Simulation summary

We ran DFT-HSE06 on a Sc_Mo center in 2H-MoSe2 (#194) and found that its shortest Sc–Se separation, defect charge -3 is 2.59 Å and its displacement of Sc from the lattice site in charge state -3 is 0.01 Å.